Calculated properties

According to PBEsol, the (11-20) surface of RhPt2Ga2 in P-3m1 (8.2 Å film) has an electronic density of states near the Fermi level (within about 0.2 eV) of 0.508 states/eV per atom.
According to r2SCAN+SOC, a (110)-oriented ordered Hf$_{0.5}$Zr$_{2.5}$In$_2$ surface in No. 123 (8.8 Å slab) has an E$_{vac}$ − E$_F$ of 3.93 eV.
At the LAK level, a neutral vacant Nb site (next to 6 N) in Nb$_2$CN in No. 187 (32 atoms per supercell) shows an electronic density of states near the Fermi level (within about 0.4 eV) of 0.381 states/eV per atom.
At the LDA level, D022 Al$_3$Nb shows an electronic density of states near the Fermi level (within about 0.4 eV) of 0.175 states/eV per atom.
At the SG4 level, the (11-20) surface of Sr2CuO2Br in R-3m (6.0 Å film) (remark: doubtful: it includes the strain energy of another functional's geometry) shows a surface energy γ of 0.64 J m⁻².
According to PET-OMAD-S+D3(BJ) (machine-learned potential), a nanosheet of ordered W$_{0.4}$Mo$_{0.6}$Se$_2$ in No. 8 (1 ML) has a formation enthalpy of -0.48 eV atom⁻¹.
According to PBEsol, the (100) surface of BaRhGe3 in I4mm (9.0 Å film) has an E$_{vac}$ − E$_F$ of 3.59 eV.
According to r2SCAN+SOC, ordered ZnSe$_{0.6}$Te$_{0.4}$ in No. 160 has a computed minimum direct band gap of 0.650 eV.
According to r²SCAN, Au$_3$PdBa$_4$ in No. 25 has an electronic density of states near the Fermi level (within about 0.4 eV) of 0.644 states/eV per atom.
According to vdW-DF2, a neutral vacant Se site (site 7 of 8) in PtSn$_4$S$_2$Se$_8$ in No. 156 (supercell size: 45 atoms, reference: pure elements) (remark: doubtful: it includes the strain energy of another functional's geometry) has an E$_f$ of 0.36 eV.
According to r²SCAN, Mg5Sc4 in I4/mmm has a computed E$_{gap}$ of 0.00 eV.
At the PBEsol level, W substituting for Mg in Mg2C3 in C2/m (1 in 16) (remark: doubtful) shows a ΔE$_{sub}$ of 2.77 eV.